Calculated properties

compound, symmetry, case, theory, remark, result
monoclinic ZrO2, P21/c, "N on O's site next to Nb on Zr's site, in its lowest form at each charge", DD-r²SCAN, its two charges lie on unlike sites or axes; not checked against measurements, "charge-state transition level (0/−1) referenced to the VBM 4.65 eV; dε(0/-1)/dP, referenced to the VBM 26 meV/GPa; shift per unit pressure of the (0/-1) trap depth measured from the conduction band edge, EC − ET -24 meV/GPa"
amorphous oxide with a metal composition of In:Ga:Zn = 1:4:1, -, "Ga atom (neighbours O at 1.80, 1.84, 1.88 and 1.90 Å; nearest metal Ga at 2.87 Å; 1.88 Å from the defect) at an O vacancy (charge +2; the missing O was bonded to 2 Ga and 1 Zn; nearest metals Ga at 1.9 Å, Zn at 2.1 Å, Ga at 2.6 Å, Ga at 3.4 Å and Ga at 3.4 Å)", r²SCAN ΔSCF, "not checked against measurements; a learned potential made the glass; includes a lasting rearrangement of the glass; without the cell's charged background, about 0.2 eV higher per unit of positive charge", XPS chemical shift ΔEb of the Ga 2p level relative to its mean in the defect-free film 0.36 eV
HBr* → Br* + H* on Br-precovered Mo(321) (7.2 Br atoms/nm²), -, 1.11 nm² cell, RPBE//rev-vdW-DF2, the saddle is mainly another motion than the bond's breaking; the clean surface's value is doubtful, "coverage-induced shift of the transition-state energy from its clean-surface value, both relative to the gas phase 0.66 eV"
α-cristobalite SiO2(101) with 4.9 single silanols per nm², -, "reaction O-Hf(C5H5)(NMe2)2* + N2H4 → O-Hf(C5H5)(NMe2)(NHNH2)* + HNMe2 (co-reactant's ligand exchange; following O-H* + HfCp(NMe2)3 → O-Hf(C5H5)(NMe2)2* + HNMe2; the grafted Hf is bonded to one O of the surface), 1.63 nm² cell", rev-vdW-DF2//r²SCAN+rVV10, not checked against measurements, "adsorption energy of the reactant before it reacts (negative values mean binding) -0.87 eV; energy of reaction between isolated reactants and isolated products -0.42 eV; pre-desorption reaction energy, from separated reactants to adsorbed products -0.49 eV; desorption energy of the gaseous product 0.06 eV"
divanadium nitride, P-31m, "Ir in solid solution, rich limits set by the pure elements or spontaneous vacancies, ignoring other compounds", r²SCAN, not checked against measurements, "equilibrium activation energy for diffusion by the interstitial mechanism, relative to its most stable site (V-rich limit) 4.55 eV; equilibrium activation energy for diffusion by the interstitial mechanism, relative to its most stable site (N-rich limit) 6.19 eV"
ruthenium aluminide, Pm-3m, "interstitial N paired with Ti substituting for Al, CsCl type structure, 108-site supercell, 4.51 Å apart, sharing 1 host neighbour, N beside 2 Al and 4 Ru", PBEsol on rescaled r²SCAN geometries, not checked against measurements, binding energy (positive for attraction) -0.001 eV
IGZO, P2/m, "oxygen divacancy (v_{O}–v_{O}), Ga and Zn ordered in rows, charge +1, spin 1/2, on the O site with 3 In and 1 Zn at a mean 2.12 Å and the O site with 3 In and 1 Zn at a mean 2.12 Å, about C2h symmetry, nucleus: Zn with 4 O at 1.93 to 2.17 Å, 3.75 Å from the atom with the most spin, mean of 2 alike", DD-PBE0 on HSE06 geometries, this charge is never the stable one; the isotropic part lacks core polarization, isotropic hyperfine coupling constant of ⁶⁷Zn 16.9 MHz; axial hyperfine parameter b(⁶⁷Zn) (where A∥ = a + 2b) 2.10 MHz
a shorted capacitor of polar (Pca21) Hf0.5Zr0.5O2 (001) between Ti-ended TiN(111) electrodes, -, "8 cation planes thick, ordered alloy, rock-salt TiN strained to fit the film, abrupt single-domain model, polarization counted from cubic fluorite, with Ta in place of the metal of the electrode's first plane at its top interface, polarized away from the top interface, at the interface that the polarization points toward", r²SCAN+rVV10, not checked against measurements; the film became distorted at an interface; the film reconstructed here, "surface density of contacts between the film's Zr and the electrode's Ti 12.6 per nm²; minimum distance between Zr in the film and Ti in the electrode 2.91 Å; average Zr–Ti contact length (Zr in the film, Ti in the electrode) 3.30 Å"
gas-phase ligand exchange between MoOF4 and BCl3 to form MoOClF3 and BCl2F, -, -, PW6B95-D3(BJ)//ωB97X-D3(BJ), not checked against measurements, 298 K reaction enthalpy -46.2 kJ mol⁻¹
gaseous TePhCl⁺, -, "doublet, cation of: chloro(phenyl)tellurium", ωB97X-D3(BJ), -, zero-point energy 2.518 eV
one Si atom on a suspended h-BN monolayer with a V_B whose 3 rim atoms are O-substituted, -, at the transition state for passing through, r²SCAN+rVV10, bonds of the sheet break open, highest harmonic wavenumber of the guest with the sheet frozen 569 cm-1; 2nd highest harmonic vibrational frequency of the guest (sheet fixed) 455 cm-1; 3rd highest harmonic normal-mode frequency of the guest with all host atoms frozen 274 cm-1
"SnO2(110) (rutile), hydroxylated, with 4.7 terminal OH/nm² and 4.7 bridging OH/nm²", -, "surface Sn atom (bonded to 5 O, and to N of the adsorbate; 1.9 Å below the adsorbate-free surface's top heavy atom) beside the adsorbed product of the step OH* + N2H4 → NHNH2* + H2O, coverage 0.78 per nm²", PBEsol ΔSCF on r²SCAN+rVV10 geometries, "its lab check passed, but had no case like this; the product may have lower forms", Sn 3d5/2 relative binding energy (substrate line set to zero) -0.03 eV
hydrolysis of the Si–N bond in the silicon nitride cluster model Si(OH)3-NHSiH3 by water in aqueous solution, -, "1 further explicit water, in pure water, associative path", DLPNO-CCSD(T)/CBS//B3LYP-D4 plus ωB97M-V/SMD solvation, "this method missed its lab check; in ωB97M-V/SMD it lies below a neighboring minimum, so is no barrier from that side", "relative free energy of TS2 at 25 °C (Si-N cleavage, separated reactants taken as zero) 31.1 kJ mol⁻¹"
titanium monosilicide, Pnma, "Si lattice sites left vacant at random, 12.0 per 100 lattice sites, or 24% of the Si sites, begun with parallel moments", LDA on PBEsol geometries, "the lattice partly rebuilt itself on relaxing; a cell changed shape, which a film might not allow; not fully relaxed; relaxed without spin", magnetic moment magnitude averaged over atoms 0.00 μ_B; largest local magnetic moment magnitude 0.00 μ_B
palladium silicide, P-62m, "vacancy-mediated migration of manganese, on Pd's site, paired with a vacancy of Pd", r²SCAN, -, q_Bader(Mn) at the transition state 0.91 e; magnetic moment of Mn at the transition state 3.95 μ_B; relaxation volume at the saddle point 5.0 Å3; minimum Mn-Si distance at the transition state 2.67 Å; minimum Mn-Pd distance at the transition state 2.76 Å
amorphous LaAlO3 network, -, "reaction Al-O + CH3OH → Al-OCH3 + H-O of one molecule with one Al-O bond, at one 1.72 Å bond picked as typical, with the attacked Al bonded to 4 O, and the leaving O to 1 Al and 2 La at angles of 127° and 127° to the bond", rev-vdW-DF2 on r²SCAN+rVV10 geometries, the same calculation in r2SCAN+rVV10 missed its lab check on reaction energies; a learned potential made the glass; other bonds change too; the search is unsure in glasses with a metal; the molecule splits at another bond first; the attacked bond doesn't fully break, "energy of reaction from the separated gas molecule and glass, negative when energetically favored 2.15 eV"
O loss from adsorbed HCOOH to give CHOH* and O* on Ru(0001) after preadsorption of 1.3 C5H5 per nm², -, 1.59 nm² cell, rev-vdW-DF2, -, O-C bond length in the transition state (breaking bond) 1.81 Å; TS imaginary mode frequency with a frozen slab (absolute value) 288 cm-1; net QTAIM charge on the adsorbate in the transition state -0.71 e; ZPVE correction to the forward barrier height -0.03 eV
wurtzite ZnO, P63mc, "Ag on Zn's site next to a vacancy of Zn, net spin 0 μB at charge -1 and 1 μB at charge -2", HISS, a lower electronic state was found; such values missed their lab check, "Franck–Condon relaxation energy in charge state -1 after a vertical transition from charge state -2 0.73 eV; S (q = -1, from the q = -2 geometry) 19; effective vibrational quantum ħΩ at charge -1 along the generalized coordinate Q between charge states -1 and -2 33 meV; Franck–Condon relaxation energy in charge state -2 after a vertical transition from charge state -1 0.81 eV; S (q = -2, from the q = -1 geometry) 22; effective vibrational quantum ħΩ at charge -2 along the generalized coordinate Q between charge states -1 and -2 32 meV"
"aqueous cleavage of the Si-C bond of Si(OH)-CH2 at a corner of the cage Si4(CH2)6, whose other corners bear H (a cluster model of SiC) by water", -, "3 further explicit waters, in pure water, dissociative path", ωB97M-V/C-PCM//B3LYP-D4, this method missed its lab check; the change with temperature is unreliable, log10 of the Eyring rate constant per bond (s⁻¹) in pure water at 80 °C -20.6; log10 of the Eyring rate constant per bond (s⁻¹) in pure water at 160 °C -16.1
Cu, Fm-3m, "randomly placed Nb atoms on Cu sites, 12.0 per 100 lattice sites", r²SCAN on PBEsol geometries, -, approximate relative contribution of copper to the PDOS at EF 62 %; approximate relative contribution of niobium to the PDOS at EF 38 %
gas-phase protolysis Co(tmeda)Cl2 + H2O2 → Co(tmeda)(OOH)Cl + HCl, -, tmeda: tetramethylethylenediamine, r²SCAN-D4//ωB97X-D3(BJ), the same calculation in ωB97M-V missed its lab check on transition metals' reaction enthalpies, 298 K reaction enthalpy 53.6 kJ mol⁻¹
Pca2_1 Hf0.5Zr0.5O2 (010) slab in vacuum (4 cation layers), -, "polar axis c, Hf and Zr in alternate planes, with 2 H2O taken up on each face per 27 Å² cell", HSE06 on r²SCAN+rVV10 geometries, not checked against measurements, excess energy over the bulk monoclinic (P21/c) polymorph and free H2O molecules at 0 K 38.2 meV per cation
Ir(111) (clean surface), -, "ordered monolayer of the carboxylic acid C7H5F9O2 (R-COOH → RCOO* + ½ H2, R = 1H,1H,2H,2H-perfluorohexyl), 3.14 molecules per nm², 2 per cell", r²SCAN+rVV10 on rev-vdW-DF2 geometries, not checked against measurements, Φ_bare 5.65 eV
"Si(100)-(2×1):H,OH with one of each on every dimer and all OH along the same edge of the row", -, "O atom (in a molecule with no bond to the surface; bonded to H and C; donating an H bond to O) of intact adsorbed CF3COOH, coverage 0.85 per nm²", r²SCAN+rVV10, "the surface is metastable, as it has a lower form; at best metastable, as a reacted form is lower", d(O–H) 1.02 Å; d(O–C) 1.30 Å; H···O hydrogen-bond length (as donor) 1.56 Å; height h above the top non-H atom of the adsorbate-free slab 1.6 Å
AlN in the NaCl (B1) structure containing 8.33% beryllium and 8.33% silicon on the metal sites, -, "stress-free, one quasi-random Al40Be4Si4N48 cell", r²SCAN, not checked against measurements, unit-cell dimension a 4.012 Å
"Ta(110) surface, no adsorbates or surface termination groups", -, "reaction Ni(CO)4 → Ni(CO)3* + CO* (dissociative adsorption), 1.23 nm² cell", RPBE//r²SCAN+rVV10, r2SCAN+rVV10 missed its lab check on barriers, Ea from the adsorbed state 0.26 eV; relative energy of the transition state (zero = separated reactants) -3.82 eV; reverse barrier 0.12 eV
gas-phase dissociative ionization e⁻ + MgH(NEt2) → Mg(NEt2)⁺ (rearranged) + H + 2 e⁻, -, -, PBE0-D3(BJ)//ωB97X-D3(BJ), not checked against measurements, "Eth (thermochemical, 0 K) 9.46 eV"
amorphous ternary oxide containing indium and zinc in a mole ratio of 1 to 1, -, "In atom (bonded to 6 O; 3.48 Å from the defect) at an O vacancy holding one H (charge +1; as H on metal; the missing O was bonded to 2 In and 2 Zn; nearest metals Zn at 1.9 Å, In at 2.1 Å, Zn at 2.6 Å, In at 3.0 Å and In at 3.6 Å)", LAK on r²SCAN geometries, "such values missed their lab check, which had only other elements; a learned potential made the glass; the sign means little, as η is near 1", QCC C_Q for In-115 -110 MHz
indium phosphide, F-43m, "ordered alloy with magnesium at a site fraction x = 1/8 on the indium sublattice, neutral In7MgP8 cell of symmetry F-43m", r²SCAN, -, mean a-axis lattice parameter in terms of the host cell 5.891 Å
gas-phase protolysis MoHCp(CO)3 + CH3OH → MoH(CH3O)(CO)3 + CpH, -, -, ωB97M-V//ωB97X-D3(BJ), this method missed its lab check on transition metals' reaction enthalpies, 298 K reaction enthalpy 173.8 kJ mol⁻¹; Gibbs free energy of reaction at 100 °C and 1 bar 161.9 kJ mol⁻¹; Gibbs free energy of reaction at 200 °C and 1 bar 159.2 kJ mol⁻¹; Gibbs free energy of reaction at 300 °C and 1 bar 156.5 kJ mol⁻¹; Gibbs free energy of reaction at 400 °C and 1 bar 153.9 kJ mol⁻¹
amorphous Ta2O5 network, -, "reaction Ta-O + HBr → Ta-Br + H-O of one molecule with one Ta-O bond, at one 2.01 Å bond picked for a low transition state, with the attacked Ta bonded to 5 O, and the leaving O to 3 Ta at angles of 100° and 141° to the bond", r²SCAN+rVV10, a learned potential made the glass, zero-point energy correction to the pre-reaction complex energy (relative to the free gas and the empty glass) 0.07 eV
rutile germanium dioxide, -, "tantalum on the germanium site (Ta_{Ge}), in its lowest form at each charge", HSE06, the supercell may bias an open shell's anisotropy; not checked against measurements, "algebraically smallest eigenvalue of Pij, the elastic dipole tensor, in the 0 charge state (positive if the crystal expands) 7.0 eV; second-largest principal component of the elastic dipole tensor for charge state 0 (positive if the defect expands the lattice) 14.6 eV; highest principal component of the elastic dipole tensor, P_max (charge state 0, positive for expansion of the host) 22.1 eV"